ZrAs2O6F2 [P-3m1, no. 164], at 2 GPa; HSE06+D3 (remark: doubtful: two programs disagree under rVV10); unit-cell edge length c: 5.413 Å; dilatation ΔV/V: -10.62 %
ordered Cd0.6Hg0.4Se [R3m, no. 160], -1% biaxial strain in the (10-10) plane; r2SCAN meta-GGA; unit-cell edge length c: 52.66 Å; crystal density: 6.518 g/cm^3; average nearest-neighbour interatomic distance: 2.652 Å; shortest Hg nearest-neighbour distance: 2.665 Å; maximum distance from Hg to its first-shell neighbors: 2.668 Å; (10-10) out-of-plane strain: 1.121 %
ordered In0.25Ga0.75P [P3m1, no. 156], -3.6% biaxial strain in the (10-10) plane; r2SCAN meta-GGA; unit-cell edge length c: 12.51 Å; crystal density: 4.530 g/cm^3; average nearest-neighbour interatomic distance: 2.332 Å; shortest Ga nearest-neighbour distance: 2.300 Å; maximum distance from Ga to its first-shell neighbors: 2.387 Å; (10-10) out-of-plane strain: 2.309 %
NaH2I [P21/m, no. 11]; r²SCAN+D3(BJ) (remark: doubtful); unit-cell edge length c: 9.467 Å
PbAl2SnO6 [Amm2, no. 38]; r2SCAN meta-GGA (remark: doubtful); unit-cell edge length c: 8.934 Å
BaSrLaRuO6 [R3, no. 146], +1.5% uniaxial strain along [11-20]; HSE06 hybrid DFT (remark: not the ground state); unit-cell edge length c: 14.29 Å; crystal density: 6.138 g/cm^3; average nearest-neighbour interatomic distance: 2.123 Å; shortest Ru nearest-neighbour distance: 1.949 Å; maximum distance from Ru to its first-shell neighbors: 1.956 Å; average lateral strain: -0.530 %
LiAgGa2Te4 [I-4, no. 82], +1.2% uniaxial strain along [110]; HSE06 hybrid DFT; unit-cell edge length c: 11.91 Å; crystal density: 5.199 g/cm^3; average nearest-neighbour interatomic distance: 2.672 Å; shortest Li nearest-neighbour distance: 2.756 Å; maximum distance from Li to its first-shell neighbors: 2.766 Å; average lateral strain: -0.360 %
FeGa2O4 [P-3m1, no. 164]; rVV10 (remark: doubtful); unit-cell edge length c: 9.383 Å